Computed values

Compound & Symmetry & Case & Theory & Remark & Result \\
\hline
orthorhombic ordered Mg0.8Zn0.2O & Immm & - & RPBE & doubtful: it includes the strain energy of another functional's geometry & ΔE_f -2.34 eV per atom \\
W4Mo & R-3m & (0001) surface, 4.6 Å film & PBEsol & - & vacuum work function 4.04 eV \\
tetragonal NbTiSr2O6 & I4/m & - & PBEsol & - & DOS near E_F (about ±0.4 eV) 0.210 states/eV per atom \\
tetragonal LaSbTe & P4/nmm & - & PBEsol & - & ΔE_f -1.30 eV per atom \\